Simulation summary

r2SCAN+rVV10 run on (2×1) Ge(100) with one bromine atom chemisorbed on each atom of the surface dimers, etch step (*Ge)2(*GeBr)GeBr + H2O(g) → (*Ge)2(*GeBr)Ge(OH) + HBr(g) (H2O replacing Br), simulation box with 1.28 nm² in-plane area finished: Ge-O distance at the transition state (a bond that the reaction forms) = 1.87 Å, Br-H distance at the transition state (a bond that the reaction forms) = 1.64 Å, scissile O–H bond length in the transition structure = 1.25 angstrom, scissile Ge–Br bond length in the transition structure = 3.46 angstrom, lower limit on the imaginary-mode frequency ν_i at the saddle point = 200 cm-1
LAK on r2SCAN geometries run on AlP (F-43m) with O replacing 3.12% of the P atoms (7.6×10²⁰ cm⁻³), regular array of uncharged dopant atoms, r2SCAN-optimized cell of the undoped host, site point group 3m, spin-orbit effects omitted (remark: not checked against measurements; other states lie between the host-like edges) finished: calculated energy gap change due to doping, between the band edges of host character = 0.042 eV
PBEsol on HSE06 geometries run on amorphous Al2O3 on amorphous InGaZnO4, O vacancy with added H (charge +3; 3.4 Å into the amorphous Al2O3 from the interface; nearest its centre are H at 0.0 Å, O at 1.0 Å and O at 1.5 Å) in a stack (remark: atoms' shifts narrowly missed their lab check; one small model of the interface; includes a wider rearrangement of the stack; atoms move off their sites; the passivant doesn't stay bonded at the defect) finished: defect-induced initial-state ΔE_B(O 1s) for one atom at a distance of 1.0 Å from the defect center = 1.22 eV, defect-induced initial-state ΔE_B(O 1s) for one atom at a distance of 1.5 Å from the defect center = 0.93 eV, defect-induced initial-state ΔE_B(Al 2p) for one atom at a distance of 2.3 Å from the defect center = 0.67 eV, defect-induced initial-state ΔE_B(Al 2p) for one atom at a distance of 2.4 Å from the defect center = 0.43 eV, defect-induced initial-state ΔE_B(O 1s) for one atom at a distance of 2.6 Å from the defect center = 0.36 eV, defect-induced initial-state ΔE_B(Al 2p) for one atom at a distance of 2.6 Å from the defect center = 0.61 eV
DD-PBE0 on HSE06 geometries run on sinoite (disilicon dinitride oxide), vanadium dopant on a silicon site, charge -1, spin 1, about C1 symmetry, nucleus: O with 1 Si at 1.59 Å and 1 V at 1.81 Å, 1.81 Å from the atom with the most spin finished: a_iso(¹⁷O) = 4.66 MHz, uniaxial hyperfine constant b of the oxygen-17 nucleus (A∥ = a + 2b) = -0.87 MHz, ¹⁷O quadrupole coupling constant = -2.63 MHz, spin-up minus spin-down electron count in the atom's Voronoi cell = 0.024 electrons
TASK on r2SCAN geometries run on MgZnO2 (Pmc21) with Hf on 6.25% of the Mg sites (1.3×10²¹ cm⁻³), ordered alloy, periodic array of neutral dopants, at the undoped r2SCAN lattice, no spin-orbit coupling (remark: not checked against measurements) finished: E_F relative to the CB edge = 1.451 eV
HSE06+D3(BJ) run on V_S near the a-SiO2/1L-MoS2 interface, 1.5 Å into the monolayer MoS2 from interface 1, at a site bonded to 3 Mo, Fermi level at the VBM of monolayer MoS2, against orthorhombic S8 (remark: one site in one model; not checked against measurements) finished: formation energy of the defect with charge q = +1 = 3.50 eV, formation energy of the defect with charge q = 0 = 3.45 eV
HSE06 run on sapphire (aluminum oxide), sodium dopant on an aluminum site (Na_Al), total magnetic moment 1 μB for q = -1 and 0 μB for q = -2 (remark: the carrier changes its orbital on the way; such barriers missed their lab check, and real ones can be far lower) finished: ΔE_b for h⁺ capture (Marcus), initial charge state -2 = 0.01 eV
DD-r2SCAN run on wurtzite gallium nitride in P63mc, lithium–germanium defect pair (Li_Ga–Ge_Ga), lowest-energy configuration for each charge state (remark: not checked against measurements) finished: relaxation volume of the defect with charge +1, electron chemical potential at the VBM = 2.5 Å³, relaxation volume ΔV_rel of the +1 charge state, Fermi energy at the conduction band edge = 8.5 Å³, gradient of formation energy against tensile biaxial strain, (001) plane, charge +1, p-type limit (E_F at VBM) = -104 meV/%, strain derivative of the defect formation energy for uniaxial stress along [100] (tensile strain positive), charge state +1, E_F at the VBM, minimum over defect orientations = -53 meV/%, max ∂E_form/∂ε for [100] uniaxial stress, tension positive, maximum taken over orientations, charge state q = +1, ε_F = VBM = -13 meV/%
r2SCAN ΔSCF on r2SCAN+rVV10 geometries run on hydroxylated monoclinic HfO2(001), with 7.6 bridging OH per nm², O atom (bonded to C; accepting an H bond from O) of intact adsorbed CO2, coverage 0.95 per nm² (remark: its lab check passed, but had no case like this; a bond of the surface opens) finished: E_B(O 1s) (adsorbate-free surface E_vac = 0, calibrated to one experimental line) = 536.29 eV, O 1s relative binding energy (substrate line set to zero) = 0.99 eV, initial-state contribution to the O 1s core-level shift relative to the substrate peak = -0.43 eV, final-state term of ΔE_B(O 1s) relative to the substrate peak = 1.42 eV
HSE06 on r2SCAN geometries run on amorphous indium gallium zinc oxide with an atomic ratio of In:Ga:Zn = 1:4:1, O atom (bonded to 3 Ga; 3.62 Å from the defect) at interstitial H (charge +1; as a hydroxyl; nearest metals Ga at 2.3 Å, Ga at 2.4 Å, Ga at 2.7 Å, Ga at 3.0 Å and Ga at 3.0 Å) (remark: such values missed their lab check; a learned potential made the glass) finished: ¹⁷O C_Q = 4.87 MHz
HSE06 run on cubic boron nitride, vacancy–oxygen defect pair (Va_N–O_N), +1 charge state, S = 1/2, symmetry close to Cs (remark: this charge is never the stable one) finished: summed spin population Σρ(B) = 0.82 electrons, summed spin population Σρ(N) = 0.14 electrons, summed spin population Σρ(O) = 0.03 electrons
r²SCAN run on an extra Rh atom in amorphous GeO2, charge -1, mean over cells' lowest sites (remark: a learned potential made the glass) finished: Bader effective charge of Rh, positive for electron loss = 0.24 e, net spin magnetization = 0.0 μ_B